Simulation summary

- ν-dysprosium borate (P-1, no. 2): r2SCAN effective mass m_n* for electrons 6° away from the c axis 1.9 m_e, effective mass of electrons at an angle of 4° to [1−10] 2.5 m_e, effective mass of electrons at an angle of 19° to [110] 3.4 m_e